r²SCAN gives monoclinic Mg₂VPt₃Sb₃ [Cc] an E_hull of 5 meV per atom, an energy of cohesion of 4.34 eV atom⁻¹, a ρ of 9.65 g/cm3 and a formation energy per atom including spin-orbit coupling of -0.684 eV atom⁻¹. r²SCAN predicts that tetragonal Mg₂MoPt₉ [P4/mmm] has a C11 of 335 GPa, a C12 of 173 GPa, a C13 of 177 GPa, a C33 of 323 GPa, a C44 of 118 GPa and a C66 of 120 GPa. r2SCAN+U gives SnWF5 [C2/c] a DOS effective mass m_d* of the conduction band of 1.1 m₀, a 300 K effective density of conduction-band states N_C of 3e+19 cm^-3, an energy of the next same-spin conduction band above the lowest conduction band of 0.00 eV, a hole mass of 6.9 m₀, a valence-band density-of-states effective mass of 5.7 m₀ and an effective density of states for holes at T = 300 K of 3.5e+20 cm^-3. r²SCAN predicts that hexagonal YScZn₂Sn₂ [P6₃/mmc] has a principal component of the electric field gradient at the yttrium site of 0.56 ×10²¹ V/m², an asymmetry parameter η of the Y EFG tensor of 0.00, a principal component of the electric field gradient at the scandium site of -0.38 ×10²¹ V/m², an asymmetry parameter η of the Sc EFG tensor of 0.00, an absolute value of eQV_zz/h at the scandium nucleus of 2.04 MHz and a frequency of the uppermost Sc NQR line of 0.438 MHz. r²SCAN gives Sc2RuGa3 [P63/mmc] a density of states at the Fermi energy of 0.59 per eV per atom. r²SCAN predicts that hexagonal La₃Mg₃AuIn₂ [P-62m] has a DOS at the Fermi level (SOC included) of 0.92 per eV per atom. r2SCAN+rVV10 predicts that orthorhombic PbCN₂ [Pnma] has a dE_g/dP of -24.5 meV/GPa, a calculated volume deformation potential of the band gap a_V of 0.94 eV, a calculated logarithmic volume derivative of the minimum direct bandgap of -0.33 eV and a bulk modulus of elasticity of 38.3 GPa. r²SCAN predicts that orthorhombic LuPtAl [Pnma] has an absolute value of eQV_zz/h at the aluminum nucleus of 4.33 MHz and a frequency of the uppermost Al NQR line of 1.16 MHz. r²SCAN predicts that tetragonal Pd₅Pt₄Zn₄ [I4/m] has a ΔE_f of -0.4 eV atom⁻¹. r²SCAN gives tetragonal YbPdF₄ [I4/mcm] a dE_g/dP of 1.6 meV/GPa, a calculated volume deformation potential of the band gap a_V of -0.17 eV, a calculated logarithmic volume derivative of the minimum direct bandgap of -0.17 eV and a bulk modulus of elasticity of 104 GPa. r²SCAN predicts that tetragonal Zr₅AlSn₂ [I4/mcm] has a principal component of the electric field gradient at the aluminum site of 1.50 ×10²¹ V/m², an asymmetry parameter η of the Al EFG tensor of 0.00, an absolute value of eQV_zz/h at the aluminum nucleus of 5.32 MHz, a frequency of the uppermost Al NQR line of 1.60 MHz, a principal component of the electric field gradient at the tin site of 10.1 ×10²¹ V/m² and an asymmetry parameter η of the Sn EFG tensor of 0.92. r²SCAN predicts that luzonite-type Ga₀.₇₅Al₀.₂₅As has a 4s-projected electron count per Ga site in the occupied bands of 1.1, an occupied Ga 4s band center relative to the valence band maximum of -6.88 eV, a 4p-projected electron count per Ga site in the occupied bands of 1.8, a 3p-projected electron count per Al site in the occupied bands of 1.7, a 4s-projected electron count per As site in the occupied bands of 1.4 and an occupied As 4s band center relative to the valence band maximum of -10.93 eV. r2SCAN+rVV10 gives cubic KTaBr₆ [F-43m] an energy offset between the first and second valence bands of 0.00 eV. r²SCAN predicts that tetragonal Ni₉Zn₂Sn [P4/mmm] has an ε_2^inter(0.5 eV) of 62, an ε_2^inter(0.75 eV) of 73, an ε_2^inter(1 eV) of 68, an ε_2^inter(1.25 eV) of 47, an ε_2^inter(1.5 eV) of 31 and an ε_2^inter(2 eV) of 20. r²SCAN gives hexagonal Sc₃Zr₂Bi₃ [P6₃/mcm] a Re ε_r at 633 nm wavelength of 4.9 and an ε_2 at 633 nm of 14. r²SCAN gives tetragonal Ni₁₄GeSb [P4/mmm] a principal component of the electric field gradient at the germanium site of 0.53 ×10²¹ V/m², an asymmetry parameter η of the Ge EFG tensor of 0.00, an absolute value of eQV_zz/h at the germanium nucleus of 2.53 MHz, a frequency of the uppermost Ge NQR line of 0.422 MHz, a principal component of the electric field gradient at the antimony site of 3.99 ×10²¹ V/m² and an asymmetry parameter η of the Sb EFG tensor of 0.00.